Simulation summary

At the B2GP-PLYP-D3(BJ)//ωB97X-D3(BJ) level, bond scission in a free FeCl2(CO)2 molecule to form FeCl2(CO) and CO (remark: not checked against measurements) shows a bond strength (BDE, 0 K) of 0.54 eV.

According to detailed balance with unit sticking on r²SCAN+rVV10//rev-vdW-DF2, CH3CH2CH3 adsorbed on Rh(111) (remark: the same calculation in rev-vdW-DF2 missed its lab check on binding energies; the slab's lower magnetic state isn't used) has a log10 of the rate constant for desorption in s⁻¹ at 200 °C of 9.3, a log10 of the rate constant for desorption in s⁻¹ at 300 °C of 10.3 and a log10 of the rate constant for desorption in s⁻¹ at 400 °C of 10.9.